r2SCAN run on Cd3Zn5S6Te2 (space group No. 156), point defect P_{S} (site 2 of 6), 1/18 substitution (remark: doubtful) finished: total spin moment ms of the cell = 0.249 Bohr magnetons, maximum site-projected spin moment = 0.060 Bohr magnetons
r2SCAN run on ilmenite-type LiNbO3 (space group R-3), Na substituting for Nb, 1 in 8 finished: total spin moment ms of the cell = 4 Bohr magnetons, maximum site-projected spin moment = 0.820 Bohr magnetons
MS1 run on InGaZnO4 (IGZO) (space group No. 160), point defect Rh_{Ga}, 1/4 substitution finished: total spin moment ms of the cell = 2.001 Bohr magnetons, maximum site-projected spin moment = 1.443 Bohr magnetons
r²SCAN+rVV10 run on Pb6CdTe7 (space group I4/mmm), Ag substituting for Pb (site 2 of 3), 1 in 12 (remark: doubtful: the moment doesn't fit the electron count, so bands are partly filled on this k-mesh) finished: total spin moment ms of the cell = 0.600 Bohr magnetons, maximum site-projected spin moment = 0.154 Bohr magnetons
vdW-DF-cx run on open-framework Si (Si24) (space group Cmcm), Te substituting for Si (site 2 of 3), 1 in 36 (remark: doubtful) finished: total spin moment ms of the cell = 0.136 Bohr magnetons, maximum site-projected spin moment = 0.038 Bohr magnetons
optPBE-vdW run on zircon scandium vanadate, point defect Pt_{Sc}, 1/6 substitution finished: total spin moment ms of the cell = 1.002 Bohr magnetons, maximum site-projected spin moment = 0.586 Bohr magnetons
PBEsol run on CaAl2O4 (monocalcium aluminate) (space group No. 11), vanadium substituting for Ca, 1/4 substitution finished: total spin moment ms of the cell = 3 Bohr magnetons, maximum site-projected spin moment = 2.354 Bohr magnetons
LDA run on CaCrF5 (space group C2/c), O substituting for F (site 2 of 3), 1 in 20 finished: total spin moment ms of the cell = 11 Bohr magnetons, maximum site-projected spin moment = 2.948 Bohr magnetons
rVV10 run on In2GaSe2S (space group No. 156), point defect P_{Se} (site 2 of 4), 1/16 substitution (remark: doubtful) finished: total spin moment ms of the cell = 0.331 Bohr magnetons, maximum site-projected spin moment = 0.051 Bohr magnetons
PBEsol run on Ca3CuRhO6 (space group No. 15), neutral point defect O_{i}, calculated in a cell of 44 atoms (remark: doubtful: the moment doesn't fit the electron count, so bands are partly filled on this k-mesh) finished: total spin moment ms of the cell = 1.693 Bohr magnetons, maximum site-projected spin moment = 0.483 Bohr magnetons
AM05 run on RbGeSbBr6 (space group No. 149), neutral point defect F_{i}, calculated in a cell of 27 atoms (remark: doubtful: the moment doesn't fit the electron count, so bands are partly filled on this k-mesh) finished: total spin moment ms of the cell = 0.604 Bohr magnetons, maximum site-projected spin moment = 0.038 Bohr magnetons
optB88-vdW run on Al8PAs5Sb2 (space group No. 6), neutral point defect Va_{Sb} (site 2 of 2), calculated in a cell of 64 atoms finished: total spin moment ms of the cell = 1 Bohr magnetons, maximum site-projected spin moment = 0.113 Bohr magnetons
r2SCAN run on kesterite CZTS, point defect Ni_{Sn}, 1/5 substitution finished: total spin moment ms of the cell = 2 Bohr magnetons, maximum site-projected spin moment = 1.300 Bohr magnetons
optB88-vdW run on AgAuAl2O4 (space group No. 187), neutral point defect Ag_{Al}, calculated in a cell of 32 atoms finished: total spin moment ms of the cell = 0.060 Bohr magnetons, maximum site-projected spin moment = 0.022 Bohr magnetons
PBEsol run on Sr3SiO5 (tristrontium silicate) (space group No. 130), point defect Ag_{Sr} (6-fold site), 1/12 substitution finished: total spin moment ms of the cell = 1 Bohr magnetons, maximum site-projected spin moment = 0.332 Bohr magnetons
r2SCAN run on BaSrTe2 (space group R-3m), neutral Te vacancy, 28-atom cell (remark: doubtful: the moment doesn't fit the electron count, so bands are partly filled on this k-mesh) finished: total spin moment ms of the cell = 0.750 Bohr magnetons, maximum site-projected spin moment = 0.021 Bohr magnetons